According to DFT (r2SCAN), Ca4TiSn3O12 (space group R3c) has a shear modulus G of 80 GPa and an elastic modulus (E) of 206 GPa.

According to DFT (PBEsol), CsYHf2Zr2N6 (space group P-3m1) has an E_form of -1.64 eV/atom.

According to DFT (r2SCAN), NaLi2NbSi4O12 (space group P2/c) has a bulk modulus of 79 GPa.

At the RPBE level, a (112)-oriented TaCoNi2 surface (space group I4/mmm) shows a hydrogen adsorption energy calculated with the RPBE functional of -0.63 eV, a nitrogen adsorption energy calculated with the RPBE functional of -0.61 eV and a DFT-RPBE ΔΔE_ads(H − N) of -0.02 eV.

At the r²SCAN+U level, Cs2CoF6 (space group Fm-3m) (remark: the magnetic order is undecided) shows a site magnetic moment (max.) of 0.91 μB, a magnetization of 0.07 T and an energy gain of the FM state over the most stable alternative spin configuration of 0.0 meV per magnetic atom.

According to G0W0 with spin-orbit coupling, LiAl5Te4 (space group I-4) has a calculated band-gap energy of 2.12 eV.

At the r²SCAN+U level, CaFe2O4 (space group Cmcm) shows a density of 4.78 g/cc and a formation energy with respect to competing phases of 21 meV atom⁻¹. In experiments on CaFe2O4 (Pnma), the density is 4.68 g/cm³.

At the DFT (r2SCAN) level, RbW2O6 (space group Cmmm) shows a density of 6.89 g/cc, a formation energy with respect to competing phases of 47 meV atom⁻¹, a cohesion energy of 6.06 eV/atom and a density of states at the Fermi level of 0.13 per eV per atom.

At the r²SCAN+U level, Ni(HCO3)2 (space group Pbca) (remark: the magnetic order is undecided) shows a magnetic moment of 0.18 Bohr magnetons per atom.

At the DFT (r2SCAN) level, Cu2CdSiS4 (space group I-42m) shows a density of 4.31 g/cc, a formation energy with respect to competing phases of -16 meV atom⁻¹ and a cohesion energy of 3.81 eV/atom. Experiment gives Cu2CdSiS4 (wurtz-stannite, Pmn21) a density of 4.258 g/cm³ (300 K, X-ray).

According to DFT (r2SCAN), a neutral V_Cu center in L12 Cu3Ag (space group Pm-3m) has a vacancy-induced change in total magnetic moment of 0.00 μB.

According to r²SCAN+rVV10, Sr2La2Bi3 (space group R-3m) has a calculated band-gap energy of 0.00 eV.